Formula & System & Theory & Electron affinity [eV] \\
\hline
HfS2 & sheet & PBE & 6.02 \\